* monoclinic W2Se3S (space group Cm), nanosheet, 1 ML: HSE06@PBE (remark: doubtful) electron affinity χ 3.0 eV
* cubic cobalt nickel silicide Co3NiSi8 (space group Pm-3m), neutral V_Co, supercell of 24 atoms: DFT-r2SCAN D(E) averaged from about 0.4 eV below to about 0.4 eV above E_F 0.247 states/eV per atom
* Cu2Te4BrCl, sheet: DFT-PBE VBM depth below vacuum 5.1 eV
* rhombohedral magnesium nickel oxide MgNiO2 (space group R-3m), neutral V_Ni, supercell of 28 atoms: DFT-PBE calculated energy gap between occupied and unoccupied states 0.000 eV
* hexagonal hafnium sulfide HfS2 (space group P63/mmc), nanosheet, number of layers: 4: PBE+D3(BJ) mean distance to the closest neighbouring atom 2.556 Å, vertical distance between the top and bottom atoms 21.37 Å, average spacing between neighboring layers 6.080 Å
* Cu, (110)-oriented surface, d_slab = 6.2 Å: DFT-PBE D(E) averaged from about 0.2 eV below to about 0.2 eV above E_F 0.282 states/eV per atom
* LiScBiNbO6 (space group Pm): DFT-PBE (remark: doubtful) orientationally averaged effective hole mass (harmonic average) 1.668 m0
* orthorhombic indium iodide InI (space group Cmcm), (010)-oriented surface, d_slab = 6.2 Å: SCAN VBM depth below vacuum 5.1 eV
* Mo3Se2S4, neutral S_Se in a sheet, supercell of 36 atoms: vdW-DF2 (remark: doubtful) electron affinity χ 4.4 eV
* In4PAs2Sb (space group Amm2), neutral Sb-on-P antisite, 32-atom cell: DFT-PBE mean outward relaxation of the nearest neighbours around the defect 0.193 Å, maximum host-atom displacement 0.202 Å
* HfTiSi2 (space group Cm), Ge substituting for Si (site 5 of 6), 12.5% Ge: DFT-PBEsol lattice parameter along the a axis 13.36 Å, lattice constant b 7.401 Å, unit-cell parameter c 5.112 Å, mean dopant-site bond length (CN = 9) 2.647 Å, atomic volume change ΔΩ/Ω_0 0.842 %
* W7Mo (space group C2/m), Ta substituting for W (site 3 of 4), 1 in 21: DFT-PBEsol substitution energy E_sub -0.5 eV
* Sr (space group Im-3m), (110) surface, 6.6 Å film: PW91 (remark: doubtful) D(E) averaged from about 0.2 eV below to about 0.2 eV above E_F 1.136 states/eV per atom
* trigonal Ga4TeSe2S (space group P3m1), neutral V_Ga (site 2 of 4), supercell of 32 atoms: PBE+D3(BJ) (remark: doubtful) cell spin magnetic moment 0.333 μ_B, largest atomic spin magnetic moment 0.058 μ_B
* orthorhombic Zn3S2Se (space group Imm2), (010)-oriented surface, d_slab = 5.8 Å: optB88-vdW electron affinity χ 3.9 eV
* monoclinic Bi3SbTe6 (space group Cm): PBE+D3(BJ) average volume per atom 33 Å³ per atom
* monoclinic hafnium tin selenide HfSn2Se6 (space group C2/m), nanosheet, 1 ML: HSE06@PBE calculated band gap E_g 1.0 eV
* In3Ga2P3As2 (space group Cm), neutral P-on-As antisite (site 1 of 2), 30-atom cell: HSE06@PBE calculated largest gap near E_F 0.847 eV, calculated energy gap between occupied and unoccupied states 0.847 eV
* rhombohedral GeTiO3 (space group R-3), nanosheet, 1 ML: r²SCAN+rVV10 cleaving energy 0.3 J/m2
* Ti2SiGe3 (space group C2), (100) surface, 4.3 Å film: PET-OMAD-S (machine-learned potential) surface energy per unit area 1.4 J/m2
* monoclinic Sb4SeTe5 (space group C2/m), nanosheet, number of layers: 2: PBE+D3 electron affinity χ 4.4 eV
* rhombohedral nickel oxide NiO (space group R-3m), neutral Li_i, 28-atom host supercell, O-rich regime: DFT-PBEsol E_form 1.6 eV
* monoclinic W2Se3Te (space group C2/m): DFT-PBE (remark: doubtful: it includes the strain energy of another functional's geometry) formation energy -0.4 eV/atom
* orthorhombic tantalum oxide Ta2O5 (space group Cmmm): DFT (LDA) (remark: doubtful: it includes the strain energy of another functional's geometry) formation energy -3.2 eV/atom; vs experimental value: Ta2O5 (β, orthorhombic): formation enthalpy -2045.3 kJ/mol, or -3.0283 eV/atom